Computed values

[LDA] Mn2ZnAl (P4/mmm), (110) surface, 7.7 Å film (remark: doubtful: it includes the strain energy of another functional's geometry): surface energy σ = 2.51 J/m^2
[PBE+D4] Zn3SSe2 (P3m1, No. 156), (11-20) slab, 6.0 Å thin film (remark: doubtful: it includes the strain energy of another functional's geometry): surface energy σ = 0.57 J/m^2